Computed values

We ran LAK on r2SCAN geometries on an H atom (of a hydroxyl; nearest O at 0.977 and 1.90 Å; its O has Zn at 2.01 Å (which has 4 O), Zn at 2.01 Å (4 O), Zn at 2.04 Å (4 O)) at interstitial H (charge +1; as a hydroxyl; nearest metals Zn at 2.4 Å, Zn at 2.5 Å, Zn at 2.6 Å, Zn at 2.6 Å and Ga at 2.8 Å) in amorphous gallium-zinc oxide (1:5 Ga:Zn) (remark: such values missed their lab check, which had only other elements; a learned potential made the glass) and found that its quadrupole coupling C_Q of ²H is 0.255 MHz and its field-gradient asymmetry η is 0.02.
When the gas-phase protolysis WCl4F + HF → WCl3F2 + HCl is calculated with PW6B95-D3(BJ)//ωB97X-D3(BJ) (remark: the same calculation in ωB97M-V missed its lab check on activation energies; strong spin-orbit coupling is left out), the activation enthalpy at 298 K (from separated reactants, doublet path) is 1.3 kJ/mol.